DFT results

Formula	Symmetry	Case	Method	Remark	Result	measured
NaBH4	#137	Al substituting for B, 1 out of 8	DFT-HSE06	-	calculated largest spacing between adjacent energy levels near the Fermi level 7.237 eV; calculated occupied-unoccupied gap 7.237 eV	-
Mo4S2Se5Te	Pm	-	HSE06+D3(BJ)	-	calculated largest spacing between adjacent energy levels near the Fermi level 1.172 eV; calculated occupied-unoccupied gap 1.172 eV	-
Mg2SnZnO4	#6	Al substituting for Sn, 1 out of 4	DFT-HSE06	-	calculated largest spacing between adjacent energy levels near the Fermi level 2.466 eV; calculated occupied-unoccupied gap 0.000 eV	-
delafossite CuAlO2	#166	W substituting for Al, 1 out of 13	vdW-DF2	doubtful	calculated largest spacing between adjacent energy levels near the Fermi level 1.367 eV	-
K2TlSbCl6	#146	neutral Cl interstitial, supercell of 30 atoms	DFT-r2SCAN	-	calculated largest spacing between adjacent energy levels near the Fermi level 2.784 eV; calculated occupied-unoccupied gap 0.000 eV	-
ScAl2B3N6	Cm	-	HSE12	-	calculated largest spacing between adjacent energy levels near the Fermi level 4.731 eV; calculated occupied-unoccupied gap 4.731 eV	-
ordered chalcopyrite ZnSnP2	-	-	evGW0@r2SCAN	-	calculated largest spacing between adjacent energy levels near the Fermi level 1.637 eV; calculated occupied-unoccupied gap 1.637 eV	band gap = 1.45 eV (chalcopyrite, 300 K, direct, undoped)
stibnite Sb2S3	-	-	evGW0@r2SCAN	-	calculated largest spacing between adjacent energy levels near the Fermi level 1.657 eV; calculated occupied-unoccupied gap 1.657 eV	band gap = 1.7 eV (antimonite)